[r2SCAN+rVV10] TiRuAs [P-62m]: magnetization M = 0.0 μ_B/atom
[DFT-r2SCAN] Sr(N3)2 [P21/m]: magnetization M = 0.0 μ_B/atom
[r2SCAN+rVV10] Cs8Co2S5I3 [Cm]: magnetization M = 0.1 μ_B/atom
[DFT-r2SCAN] CaMoO4 [I41/amd]: magnetization M = 0.0 μ_B/atom
[DFT-PBE] PrPt3Be [P4mm] (remark: 4f moments left out): magnetization M = 0.0 μ_B/atom
[DFT-r2SCAN] RbKFe2O4 [I-4]: magnetization M = 0.0 μ_B/atom
[r2SCANh] NaLa2TaO6 [R3]: magnetization M = 0.0 μ_B/atom
[DFT-r2SCAN] Si3N4 [P2/m]: magnetization M = 0.0 μ_B/atom
[DFT-PBE] NiTa3O8 [Amm2]: magnetization M = 0.1 μ_B/atom
[DFT-r2SCAN] Mn3Fe2WO9 [P63cm]: magnetization M = 0.3 μ_B/atom
[r2SCAN+rVV10] Nb2CuC MAX phase: magnetization M = 0.0 μ_B/atom
[DFT-r2SCAN] KNaBa2F6 [P21/m]: magnetization M = 0.0 μ_B/atom
[DFT-r2SCAN] Eu2BN2Br [Pnnm]: magnetization M = 2.3 μ_B/atom
[DFT-PBE] Ta2RuB2 [P4/mbm]: magnetization M = 0.0 μ_B/atom
[DFT-r2SCAN] Mg3Au [P-3c1]: magnetization M = 0.0 μ_B/atom
[DFT-r2SCAN] SrNi2Pd3 [P6/mmm]: magnetization M = 0.3 μ_B/atom
[DFT-PBE] Mn3Co4Sn [Im-3m]: magnetization M = 1.6 μ_B/atom
[r2SCAN+U] LiAlCr4O8 [F-43m]: magnetization M = 0.0 μ_B/atom
[r2SCAN+rVV10] TiFe2BeP [P4/nmm] (remark: the magnetic order is undecided): magnetization M = 0.0 μ_B/atom
[DFT-PBE] Hf3N4 [Cmmm]: magnetization M = 0.0 μ_B/atom
[DFT-r2SCAN] Cu3SbS3 [R-3]: magnetization M = 0.0 μ_B/atom
[r2SCAN+rVV10] Cs4Sn5 [I4]: magnetization M = 0.0 μ_B/atom
[r2SCAN+rVV10] Eu(PF6)F [R3] (remark: the magnetic order is undecided): magnetization M = 0.8 μ_B/atom
[r2SCAN+rVV10] Tl4Bi3Cu3O8 [P1]: magnetization M = 0.0 μ_B/atom